At the rVV10 level, CaMgSbI in R-3m shows a V/N of 33.5 Å^3/atom.
According to DFT-LDA, a neutral vacancy on the Pd sublattice in PdAg3 in P6_3/mmc (24-site supercell, μ_Pd at the Pd-rich limit) (remark: doubtful: it includes the strain energy of another functional's geometry) has an energy of formation of 1.43 eV.
At the DFT (PBEsol) level, Ba2Au4AgSi3 in C222 shows an electronic density of states near the Fermi level (within about 0.4 eV) of 0.394 states/eV per atom.
At the HLE17 level, a film with its surfaces parallel to the (111) planes of Cu2P (thickness ≈ 12 Å) shows a work function φ of 5.66 eV.